DFT results

Calculations on the band of the bend of OH bonded to Si (mixed with the Si-O stretch of OH bonded to Si; the 3rd highest in wavenumber of 3 such; one mode per cell) at the reacting site after the step O-H* + SiMe3(NC4H8) → O-SiMe2(NC4H8)* + CH4 on amorphous SiO2 with 4.1 OH/nm² (computational cell 1.5 nm² in area) with r2SCAN+rVV10 (remark: such values missed their lab check in r2SCAN+rVV10; one small patch, and a learned potential made the glass; the product may have lower forms) yield a harmonic wavenumber of 1072 cm-1 and a harmonic wavenumber with D in place of H of 799 cm-1.